* ZnHgMgTe3 [Imm2, orthorhombic]: PBE0@PBE theoretical energy band gap 2.1 eV
* ordered RuGe0.5Si0.5 [P21, monoclinic]: PET-OMat-S (machine-learned potential) lowest optical phonon frequency at Γ (imaginary shown as negative) 123.5 cm^-1
* SnZrS4, nanosheet: DFT-HSE06 theoretical minimum direct energy gap 1.764 eV
* ordered Al0.75In0.25N [Pm-3m, cubic]: DFT (LDA) (remark: doubtful) directionally averaged hole effective mass (harmonic mean) 0.409 m_e